Crystal & Space group & Case & Method & Remark & Result \\
\hline
CsCl-type RhAl & - & - & r2SCAN+rVV10//rev-vdW-DF2 & - & harmonic enthalpy of formation at 298 K -1.152 eV/atom \\
4H-SiC & P63mc & Mn on Si's site, 4H polytype, charge +1, spin 1, on the hexagonal site of Si, about C3v symmetry, nucleus: Si with 4 C at 1.88 to 1.90 Å, 3.1 Å from the atom with the most spin, mean of 9 alike & r2SCAN on HSE06 geometries & may be spin-contaminated & net spin on the atom (in its Voronoi cell) 0.011 electrons \\
β-Si3N4(0001) surface with 6.0 NH2/nm² and 6.0 NH/nm² & - & reaction N-H* + AlMe2(OiPr) → N-AlMe2* + iPrOH (first ligand exchange), 1.50 nm² cell & r2SCAN+rVV10 & charges from the smooth valence density & Bader charge of the reacting N atom at the transition state -1.95 e; Bader charge of the reacting H atom at the transition state 0.58 e; Bader charge of the reacting Al atom at the transition state 2.34 e; Bader charge of the reacting O atom at the transition state -1.32 e \\
amorphous gallium zinc oxide with an atomic Ga:Zn ratio of 1:1 & - & Zn atom (bonded to 4 O; 3.48 Å from the defect) at an O vacancy (charge +2; the missing O was bonded to 1 Ga and 2 Zn; nearest metals Ga at 1.8 Å, Zn at 2.1 Å, Zn at 2.2 Å, Ga at 3.2 Å and Zn at 3.5 Å) & HSE06 on r2SCAN geometries & such values missed their lab check; a learned potential made the glass & quadrupole coupling C_Q of ⁶⁷Zn -20.8 MHz \\
freestanding Hf0.5Zr0.5O2 membrane with (112) faces and 8 cation layers, derived from the tetragonal P42/nmc polymorph & - & indexed on a 3.6 × 3.6 × 5.2 Å cell, Hf and Zr in alternate planes, with 1 × (O replaced by NH) on each face per 37 Å² cell & LDA on r2SCAN+rVV10 geometries & not checked against measurements; it may have no barrier to the lower form; only metastable & surface energy (mean of both faces, relative to the crystal and free NH3 and H2O at 0 K) 2.2 J/m2; energy relative to the bulk monoclinic (P21/c) phase and free NH3 and H2O at 0 K 726.7 meV per cation \\
fluorinated (010)-oriented beta-phase Ga2O3, fluorine areal density 11.6×10¹⁴ cm⁻² & - & ligand transfer F* + SiCl4 → Cl* + SiFCl3, which hands Cl to a top Ga atom (originally bonded to 3 F and 2 O), 1.37 nm² cell & r2SCAN+rVV10 & not checked against measurements; includes a rearrangement after desorption; the ligand ends on another atom; the surface is metastable, as it has a lower form & desorption energy of the gaseous product 0.00 eV \\
BN & F-43m & Ge on N's site at the coherent twin boundary on (111), a rotation twin, charge -1 & PBEsol on r2SCAN geometries & not checked against measurements & segregation energy (on the site nearest the fault plane, negative if bound, from the side of the polar fault on which the guest's energy is lower) -0.164 eV \\
RuSi & Pm-3m & B trapped at a vacancy of Ru, B next to 2 Si and 4 Ru, host Si displaced off the lattice sites, including the vacancy's formation, B taken from B2H6 with release of H2, removed Ru referred to the pure element & r2SCAN+rVV10 on rescaled r2SCAN geometries & not checked against measurements & solution energy (without zero-point energy) 4.21 eV; solution energy (with zero-point energy from r2SCAN) 3.89 eV \\